formula, system, theory, Si–Ge(leaving group) distance [Å], absolute value of the imaginary frequency [cm-1], length of the forming Si–O bond [Å], angle of the bond being formed to the leaving-group bond [°]
"first transition state (TS1) of Si–Ge bond cleavage by H2O, assisted by NH3, in the SiH(GeH3)2-GeH3 cluster model of SiGe in water", "3 further explicit waters, etchant at 1 mol/L, direct path with no adduct; at this point: Si-O forms, Si-Ge breaks and H transfer", B3LYP-D4/C-PCM, 2.566, 745, 1.969, 174